Compound & Space group & Case & lab value & Functional & Remark & Result \\
\hline
HfTiO4 & Pmc21 & -0.75% (100) biaxial strain & HfTiO4 (orthorhombic, Pbcn): refractive index 2.2 (film, at 550 nm, annealed, XPS Hf:Ti 0.38:0.62) & DFT (PBEsol) & - & lowest ω_opt(Γ) (< 0 if imaginary) 33.31 cm^-1; relative permittivity ε_r (electronic contribution, averaged over directions) 3.713; n_avg (long-wavelength limit, mean over directions) 1.927 \\
SnGeS2 & P4/mmm & - & - & DFT (PBEsol) & doubtful & C44 22.39 GPa; ν_H 0.260; longitudinal sound speed in the polycrystalline material 4.810 km s⁻¹; S-wave velocity of the polycrystalline material 2.740 km s⁻¹; elastic Debye temperature θ_D 326.6 K \\